DFT results

compound & space group & system & observed & functional & remark & result \\
\hline
Al5AuMoNb & Pmm2, orthorhombic & - & - & r2SCAN+SOC & - & average DOS within approximately ±0.2 eV of the Fermi level 0.317 states/eV per atom \\
ordered Hf0.5Zr0.5Si & P4/mmm, tetragonal & +3% strain applied along the [100] axis & - & r2SCAN & - & average DOS within approximately ±0.2 eV of the Fermi level 0.198 states/eV per atom; Fermi-surface average of vF 4.269 10⁵ m/s; strain energy 4.732 meV atom⁻¹; uniaxial stress σ (positive in tension) 2.767 GPa \\
CuPd2Zr3 & Cmmm, orthorhombic & cell parameters taken from Zr3Co2Cu & - & vdW-DF3-opt2 & - & average DOS within approximately ±0.2 eV of the Fermi level 1.079 states/eV per atom \\
ordered Pd2In0.5Ga2.5 & Cm, monoclinic & [010]–[100] shear strain: +2.25% & - & r2SCAN & - & average DOS within approximately ±0.2 eV of the Fermi level 0.262 states/eV per atom; strain energy 1.121 meV atom⁻¹; τ 0.952 GPa \\
Ni & - & ε = +1.5% along [111], all other strain components zero & unstrained Ni (fcc, Fm-3m): ordered moment 0.6 μB (for Ni, 0 K, neutron diffraction) & BLYP & - & average DOS within approximately ±0.2 eV of the Fermi level 1.703 states/eV per atom; Fermi-surface average of vF 2.744 10⁵ m/s; spin polarisation in the vicinity of the Fermi level -80.54 %; max. atomic spin moment ms 0.627 μ_B \\
Hf3IrAu2Al3 & P-62m & - & - & vdW-DF-C09 & - & average DOS within approximately ±0.2 eV of the Fermi level 0.510 states/eV per atom \\
O4TiV & I-4m2, tetragonal & - & - & MS0 & - & average DOS within approximately ±0.2 eV of the Fermi level 0.563 states/eV per atom; spin polarisation in the vicinity of the Fermi level 100 %; max. atomic spin moment ms 1.080 μ_B \\
CoLa2Pb4Ru3 & P-4m2, tetragonal & - & - & vdW-DF3-opt2 & - & average DOS within approximately ±0.2 eV of the Fermi level 0.651 states/eV per atom \\
CdIr7 & Fm-3m, cubic & - & - & vdW-DF-cx & doubtful & average DOS within approximately ±0.2 eV of the Fermi level 0.804 states/eV per atom \\
HfZrTiTe6 & Cm & +2% uniaxial strain along [010], other dimensions held & - & r2SCAN+D3(BJ) & - & average DOS within approximately ±0.2 eV of the Fermi level 0.276 states/eV per atom; strain energy 2.720 meV atom⁻¹; uniaxial stress σ (positive in tension) 1.518 GPa \\
Co3IrNbTa & R3m, rhombohedral & - & - & HSE06 & - & average DOS within approximately ±0.2 eV of the Fermi level 0.443 states/eV per atom; spin polarisation in the vicinity of the Fermi level -10.73 %; max. atomic spin moment ms 2.096 μ_B \\
CrFe5Pt & R3m, rhombohedral & - & - & r2SCAN & doubtful & average DOS within approximately ±0.2 eV of the Fermi level 0.837 states/eV per atom; spin polarisation in the vicinity of the Fermi level -32.49 %; max. atomic spin moment ms 3.107 μ_B \\